First-principles data

[HSE06] 4H-SiC, Al substituting for Si neighboring a C interstitial, 4H polytype, charge 0, spin 1/2, on the quasi-cubic site of Si, about Cs symmetry, nucleus: Si with 5 C at 1.84 to 1.98 Å, 1.98 Å from the atom with the most spin: Voronoi atomic spin population ρ = 0.045 electrons, s-projected spin magnetization within the atom's PAW sphere = -0.003 electrons, l = 1 component of the spin population in the atom's PAW sphere = -0.006 electrons, d-projected spin magnetization within the atom's PAW sphere = 0.030 electrons
[r2SCAN+rVV10//rev-vdW-DF2] reaction Ru(acac)3* → Ru(acac)2* + acac* on Ru(0001) precovered with 1.3 acac per nm², 1.59 nm² cell, acac: acetylacetonate (remark: the same calculation in rev-vdW-DF2 missed its lab check on clean surfaces' barriers; the barrier may be too high, as the path starts above the reactants' lowest state; any barrier to entering the layer is left out; DFT didn't follow the whole path): transition-state energy relative to the gas-phase reactant = -2.17 eV
[LAK + Boltzmann transport] Mo/Si-terminated A15 Mo3Si(100) with one adsorbed F atom per cell, 95 Å² surface cell (remark: the same calculation in r2SCAN missed its lab check on pure metals): fraction of drift momentum lost in surface scattering, 1 - p (0 if specular) = 0.319, resistivity increase due to surface scattering times film thickness, per surface, for thick films, averaged over the direction of current flow = 6.43 μΩ cm nm, (ρ − ρ_bulk)·t per surface of a thick film (current along the lower-ρ of two perpendicular surface axes) = 6.31 μΩ cm nm, resistivity increase times film thickness per surface in the thick-film limit, for current along the more resistive of two perpendicular surface axes = 6.54 μΩ cm nm, diffuse scattering cross section per defect = 20.9 Å², Δ(ρt)/nd with nd in nm⁻² (clean surface as reference) = 4.21 μΩ cm nm
[r2SCAN+rVV10//rev-vdW-DF2] the reaction CH3CH(CH2)OH* → CH3CH(CH)OH* + H* on Rh(111) (remark: not checked against measurements; the slab's lower magnetic state isn't used): reaction energy for separately adsorbed reactants and products = -0.28 eV